First-principles data

According to DFT-r2SCAN, Lu2ReSi3 (P63/mmc) has a magnetic moment of 0.0 μB/atom.

At the DFT-r2SCAN level, TiFeCo2 (P4/mmm) shows a density of 7.42 g/cm³, an energy above competing phases of 13 meV/atom, a cohesive energy of 5.00 eV/atom and a states at Fermi level of 0.34 per eV per atom.

At the r²SCAN+rVV10 level, BaSn₃ (P6₃/mmc) shows a bulk modulus of 35 GPa.

According to r²SCAN+rVV10, Li₃SrAlO₄ (P1̄) has a computed band gap of 5.3 eV.

At the DFT-r2SCAN level, La₂GaSe (Cmcm) shows a formation energy of -1.5 eV/atom.

At the DFT-r2SCAN level, the (110) facet of GaCrSiO₅ (Pnnm) shows a surface energy of 0.9 J/m2.

According to DFT-r2SCAN, CuPdO₂ (Pmna) has a computed band gap of 0.9 eV.

According to DFT-r2SCAN, CaCu4S3 (R-3m) has a formation energy of -0.7 eV/atom.

According to r²SCAN+rVV10, LiSbO₃ (lithium antimonate) (Pnna) has a formation energy of -1.9 eV/atom.

According to DFT-r2SCAN, the (11-22) surface of Ni3N (P6322) (no spin) has a work function of 4.7 eV.

At the DFT-r2SCAN level, the (100) surface of NbV2O6 (P21) shows a surface energy of 1.0 J/m2.

At the r²SCAN+rVV10 level, Sn₅Te₆ (R3̄m) shows a volume of 32 Å³/atom.

At the DFT-r2SCAN level, BiInTeO₆ (P3̄1c) shows a magnetic moment of 0.0 μB/atom.

At the DFT-HSE06 level, K₂CaSnO₄ (P2/c) shows a formation energy of -2.0 eV/atom.

According to r²SCAN+D4, Hf₂Te₇ (P2₁/m) has a volume of 33 Å³/atom.

According to DFT-r2SCAN, Ba₃Ca₄Ge₁₃ (P2₁/m) has a volume of 25 Å³/atom.

According to DFT-r2SCAN, GdLuSiO₅ (P2₁/c) (remark: the magnetic order is undecided) has a largest atomic moment of 6.86 μB, a magnetisation of 0.00 T and a lead of parallel spins over the best other order of -1 meV per magnetic atom.

According to DFT-r2SCAN, the (112̄1) facet of ScZr₇Al₆ (P6̄m2) has a surface energy of 1.9 J/m2.

According to DFT-r2SCAN, Tc₉Al₈Ge₁₀ (Pmm2) has a shear modulus of 138 GPa and a Young's modulus of 333 GPa.

According to HSE06+D3, TlBi₂B₅O₁₂ (Pnma) has a computed band gap of 3.5 eV.

According to DFT-r2SCAN, a neutral vacancy on the Cd sublattice (V_Cd) in CsCdAl₂As₃ (Ama2) (Cd-rich) has a formation energy of 1.4 eV.

At the HSEsol level, Ca₅Ag₁₂CdTe₁₂ (P1̄) shows a magnetic moment of 0.0 μB/atom.

According to DFT-PBEsol, Ti₃C (R3̄m) has a shear modulus of 76 GPa and a Young's modulus of 192 GPa.

At the DFT-r2SCAN level, Li₄NH (lithium nitride hydride) (I4₁/a) shows a shear modulus of 18 GPa and a Young's modulus of 48 GPa.